First-principles data

| Crystal | Space group | System | Theory | Remark | Result |
|---|---|---|---|---|---|
| monoclinic HfO2 | P21/c | C on O's site next to W on Hf's site, charge -1, at a 4-fold site of O, C1 symmetry, local vibrational mode: the only one, mainly a stretch of W-C | r²SCAN | - | share of the mode's kinetic energy (on the defect's C) 0.89; share of the mode's kinetic energy (on a W 1.86 Å from the defect's C) 0.03 |
| bare TiN(100) versus amorphous SiO2 with 4.1 OH per nm² | - | initial uptake of MoCl5 after the inhibitor (dimethylamino)trimethylsilane (100 Pa; a layer with a one-molecule gap in each cell wherever it stays), precursor at 10 Pa | transition-state theory on r2SCAN+rVV10 (no better than guessing on published processes) | this method missed its lab check on sticking probabilities; first steps on ideal surfaces, not a film's selectivity; one patch of a glass that a learned potential made; the slab has a lower form; this approach missed its lab check on selectivity | log10 of the uptake rate on TiN(100) over that on SiO2 (250 °C) 6.2 |
| rutile SnO2 | P42/mnm | Ga on Sn's site, charge 0, spin 1/2, about C2v symmetry, nucleus: Sn with 6 O at 2.02 to 2.19 Å, 2.19 Å from the atom with the most spin, mean of 2 alike | HSE06 | the isotropic part lacks core polarization | isotropic ¹¹⁹Sn hyperfine coupling a 120 MHz; axial ¹¹⁹Sn hyperfine coupling b (A∥ = a + 2b) 6.36 MHz |
| N on O's site in amorphous In-Ga oxide (In:Ga = 1:1) | - | at an O site originally bonded to Ga at 1.88 Å, Ga at 1.90 Å, In at 2.18 Å, Fermi level at the conduction band minimum, against ½N2 and ½O2 | DD-PBE0 | a learned potential made the glass; not checked against measurements, and a related check on crystals missed; one site in one model; may include the glass's own relaxation | formation energy (charge +1) 5.17 eV; formation energy (charge -1) 3.13 eV |
| gas-phase dissociative ionization e⁻ + Y(EtCp)2 → Y(EtCp)⁺ (rearranged) + EtCp + 2 e⁻ | - | - | B2GP-PLYP-D3(BJ)//ωB97X-D3(BJ) | not checked against measurements | thermochemical threshold energy at 0 K 9.51 eV |
| elementary step IrCl(CO)₃* + Si* → Ir(CO)₃* + SiCl* on Ir(111) | - | - | RPBE//rev-vdW-DF2 | this method puts whole depositions too far uphill | reaction energy (each species adsorbed separately) -1.29 eV |
| Si dangling bond (backed by two Si and one O) with Al in place of the Si near the interface of HfO2/SiO2 on Si(001) | - | top interface SiO₂/Si(001), no. 1, 0.6 Å on the Si side | HISS | one site in one model; a hybrid's energy for a metal is a doubtful reference; not checked against measurements | passivation reaction energy (negative if exothermic) exchanging atoms with fcc Al and Si (Fermi level at mid-gap of Si) -0.96 eV |
| non-crystalline In-Zn oxide of metal composition In:Zn = 1:3 | - | O atom (bonded to 3 Zn; 2.91 Å from the defect) at an O vacancy holding one H (charge -1; as H on metal; the missing O was bonded to 4 Zn; nearest metals Zn at 1.3 Å, Zn at 1.7 Å, Zn at 1.7 Å, Zn at 2.8 Å and In at 3.3 Å) | HSE06 on r2SCAN geometries | such values missed their lab check; a learned potential made the glass; it may ionize in a larger cell; metals trap two of the electrons, and in HSE06 such forms are almost never as stable as charge +1; includes a lasting rearrangement of the glass | quadrupole coupling C_Q of ¹⁷O -2.84 MHz |